DFT results

- orthorhombic BeCu<sub>2</sub>GeS<sub>4</sub> in Ama2, no. 40: TM electron band mass 0.41 m₀
- monoclinic HfVO<sub>4</sub> in C2/m, no. 12: mBEEF (remark: doubtful) electron band mass 4.38 m₀
- tetragonal Cs<sub>2</sub>NiBrCl<sub>5</sub> in I4mm, no. 107, -1.2% isotropic strain within the (001) plane: r²SCAN (remark: doubtful) electron band mass 1.10 m₀
- hexagonal BiSF in P6<sub>3</sub>mc, no. 186: LDA (remark: doubtful) electron band mass 0.40 m₀
- rhombohedral B<sub>5</sub>AlN<sub>4</sub>P<sub>2</sub> in R3, no. 146, -0.5% isotropic strain within the (0001) plane: r²SCAN electron band mass 0.66 m₀
- rhombohedral SrGa<sub>2</sub>PtO<sub>6</sub> in R-3, no. 148: r²SCAN (remark: doubtful) electron band mass 2.01 m₀
- triclinic Mg<sub>3</sub>PbZn<sub>2</sub>S<sub>6</sub> in P1, no. 1, using the Mg<sub>3</sub>HgZn<sub>2</sub>S<sub>6</sub> cell parameters: r²SCAN electron band mass 0.58 m₀
- BP in P63/mmc, +1.5% biaxial strain in the (0001) plane: r²SCAN electron band mass 0.47 m₀ [lab value: unstrained BP (zincblende, F-43m): electron mass = 0.67 m_e (300 K)]